Simulation summary

compound  symmetry  theory  result
Y₃Ir₂Si₂ (yttrium iridium silicide)  Cmcm  r2SCAN  real part of the dielectric constant at a wavelength of 633 nm 2.7; optical dielectric constant (imaginary part, 633 nm) 19
Mg-Co-Zn compound Mg₄CoZn  I4/mcm  r2SCAN  maximum local spin magnetic moment μ_spin within a sphere 1.43 μB
NaLi₃Si₆ (sodium lithium silicide)  Pnma  r2SCAN  VB1–VB2 splitting 0.55 eV
Sr-Mg-Pd compound SrMgPd  P6̄2m  r2SCAN  mean atoms-in-molecules (AIM) basin volume for Sr 20.2 Å^3; mean atoms-in-molecules (AIM) basin volume for Mg 11.5 Å^3; mean atoms-in-molecules (AIM) basin volume for Pd 43.1 Å^3
Rb₂Cu(H₂P₂O₇)₂·2H₂O  P1̄  r2SCAN shifted to the HSE06 gap  index of refraction at 41° to the b-axis for a wavelength of 589 nm 1.47; index of refraction at 32° to the a-axis for a wavelength of 589 nm 1.47; refractive index at 589 nm at 34° to the c axis 1.51
Y6NiSb2  P-62m  r2SCAN+rVV10  average Bader charge of Y 1.22 e; average Bader charge of Ni -2.92 e; average Bader charge of Sb -2.20 e
YCuOS  P21  r2SCAN  hole effective mass along [010] 1.5 m₀; mh at 2° to [100] 1.7 m₀; hole effective mass at 2° from the normal to the ab plane 7.9 m₀
C₁₄H₁₃N₃O₂S  P1̄  r2SCAN+rVV10  average Bader charge of C 0.29 e; average Bader charge of H 0.06 e; average Bader charge of O -1.17 e; average Bader charge of N -0.94 e; average Bader charge of S 0.30 e